Simulation summary

BaRhCd (C2/m, No. 12), (201) surface plane | r2SCAN | surface energy per unit area: 0.58 J m⁻²
MgAl2 (Fd-3m, No. 227), spin-orbit: if heavy | r2SCAN with the coupling to phonons | Sommerfeld constant from r2SCAN with any spin-orbit coupling correction included: 3.52 mJ/(mol K²)
ytterbium(II) bromide (Fm-3m, No. 225) | r2SCAN | formation energy: -2.10 eV atom⁻¹
CaHf3N4 (R-3m, No. 166) | r2SCAN | crystal density: 10.72 g/cm^3 | cohesive energy: 6.90 eV atom⁻¹ | electronic DOS g(E_F): 0.19 per eV per atom